TaPd (space group P4/nmm, #129) (-1% uniaxial strain along [100]) was studied in LAK, where its DOS within ~0.2 eV of E_F equals 0.454 states/eV per atom and its average v_F equals 5.051 10⁵ m/s.
Within DFT-r2SCAN, Ti2Ir2Co2CdGa (space group P-4m2) (remark: doubtful: the run may have ended in a false, metastable or unconverged electronic or spin state) is found to have a bulk elastic modulus of 212 GPa.
Within B1WC, ordered Sr0.8Ba0.2O (space group I4/m, #87) is found to have an average volume per atom of 17.5 A^3/atom.
Within DFT-r2SCAN, TiNb2Ga3 (space group Cmmm, #65) (on the lattice of TiV2Ga3) is found to have a mean nearest-neighbour distance of 2.656 angstrom and an average distance from the Nb site to its 12 nearest neighbors of 2.729 angstrom.
Within PET-OMat-S (machine-learned potential), CoCuAl (space group I4mm, #107) is found to have a lowest optical phonon frequency at Γ (imaginary shown as negative) of 196.7 cm⁻¹.
Within optB88-vdW, C7H10O5 (space group P2_1, #4) (at 1 GPa) is found to have a calculated lowest direct bandgap of 4.563 eV.
Sc2FeZn4Ge2 (space group I4/mmm) (no spin) was studied in DFT (LDA), where its DOS within ~0.4 eV of E_F equals 0.724 states/eV per atom.
dialuminum tritelluride (Al2Te3) (space group R-3c, #167) was studied in PET-MAD-S 1.6 (machine-learned potential), where its average volume per atom equals 27.2 A^3/atom.
Pt4S3SeTe4 (space group P3m1) was studied in vdW-DF2, where its average volume per atom equals 25.8 A^3/atom.
Within rev-vdW-DF2, Ta2NbMoSe8 (space group Pmm2, #25) is found to have a calculated E_g of 0.00 eV.
SiGe5O12 (space group Cm) was studied in GW (G0W0@HSE06), where its calculated lowest direct bandgap equals 7.287 eV.
C7H10Se5 (space group P1, #1) was studied in r2SCAN+rVV10 (remark: doubtful), where its conduction-band effective mass equals 3.59 m0.
SrSc2S4 (space group I422, #97) was studied in PET-MAD-S 1.6 (machine-learned potential), where its formation energy per atom equals -2.07 eV per atom.
Zr2IrRu3 (space group R-3m, #166) was studied in PET-OMat-S (machine-learned potential), where its formation energy per atom equals -0.44 eV per atom.
Within SCAN, CsNiO2 (space group Cmcm, #63) (no spin) (remark: doubtful: it includes the strain energy of another functional's geometry) is found to have an E − E(FM start) of 180.9 meV per Ni atom.
LiH3O2 (space group C2/m, #12) was studied in r2SCAN+D4, where its conduction-band effective mass equals 0.56 m0.